Calculated properties

We ran r²SCAN on BiRh2Si3 [P-3m1] and found that its density is 7.67 g/cm³, its energy above competing phases is 162 meV/atom, its cohesive energy is 4.94 eV/atom and its states at Fermi level is 0.34 per eV per atom.
When Ca2ScAsS2 [P3m1] is calculated with r²SCAN+rVV10, the density is 3.34 g/cm³, the energy above competing phases is 33 meV/atom, the cohesive energy is 5.13 eV/atom and the states at Fermi level is 0.08 per eV per atom.
When GeKLa [Pnma] is calculated with r²SCAN, the density is 4.08 g/cm³, the energy above competing phases is 123 meV/atom and the cohesive energy is 3.39 eV/atom.
We ran r²SCAN on YNiSn3 [Pbcm] and found that its density is 7.41 g/cm³, its energy above competing phases is 55 meV/atom, its cohesive energy is 4.14 eV/atom and its states at Fermi level is 0.46 per eV per atom.
When AlMnSi2 [Cmcm] is calculated with r²SCAN, the density is 3.73 g/cm³, the energy above competing phases is 174 meV/atom, the cohesive energy is 4.10 eV/atom and the states at Fermi level is 0.37 per eV per atom.
When Cs6Pb3SnTe [P63mc] is calculated with r²SCAN+rVV10, the density is 4.93 g/cm³, the energy above competing phases is 91 meV/atom and the cohesive energy is 2.37 eV/atom.
We ran r²SCAN on Ti2Mn3Al [Cmcm] and found that its density is 5.38 g/cm³, its cohesive energy is 3.98 eV/atom and its states at Fermi level is 0.978 per eV per atom.
We ran r²SCAN on Co3SiY [Imma] and found that its density is 6.36 g/cm³, its energy above competing phases is 142 meV/atom, its cohesive energy is 4.89 eV/atom and its states at Fermi level is 0.63 per eV per atom.
We ran r²SCAN on InMgSi [P-3m1] and found that its density is 3.82 g/cm³, its energy above competing phases is 109 meV/atom, its cohesive energy is 2.92 eV/atom and its states at Fermi level is 0.19 per eV per atom.
We ran r²SCAN+U on MoNiO3 [Pm] and found that its density is 6.31 g/cm³, its energy above competing phases is 39 meV/atom and its states at Fermi level is 0.06 per eV per atom.
When F7TaTi [Imma] is calculated with r²SCAN+U+rVV10, the density is 4.17 g/cm³, the energy above competing phases is 88 meV/atom and the states at Fermi level is 0.18 per eV per atom.
When InRuO4 [P21/c] is calculated with r²SCAN, the density is 6.61 g/cm³, the energy above competing phases is 5 meV/atom and the cohesive energy is 4.71 eV/atom.
We ran r²SCAN on beta-cristobalite aluminium orthophosphate and found that its density is 1.93 g/cm³, its energy above competing phases is 26 meV/atom and its cohesive energy is 5.89 eV/atom. Experimentally, AlPO4 (P3121) has a density of 2.57 g/cm³ (printed as specific gravity).
We ran r²SCAN on C5Ca2Co5Y3 [Pmmm] and found that its density is 4.98 g/cm³, its cohesive energy is 5.40 eV/atom and its states at Fermi level is 0.49 per eV per atom.
We ran r²SCAN on ilmenite sodium metabismuthate [R-3] and found that its density is 6.51 g/cm³, its energy above competing phases is -18 meV/atom and its cohesive energy is 3.63 eV/atom. In experiments on it, the density is 6.5 g/cm³ (given as relative density).
We ran r²SCAN on orthorhombic LaFeO3 [Pnma] and found that its density is 6.64 g/cm³, its energy above competing phases is -70 meV/atom and its cohesive energy is 6.21 eV/atom. In experiments on it, the density is 6.705 g/cm³ (orthorhombic perovskite, Pbnm, powder, XRD Rietveld refinement).